At the HSE06 level, WSe3Cl (P-1, triclinic) shows a computed smallest direct band-gap energy Eg,dir of 0.89 eV. According to HSE06, ZnGa2Br4 (Fddd, orthorhombic) has a computed smallest direct band-gap energy Eg,dir of 3.57 eV.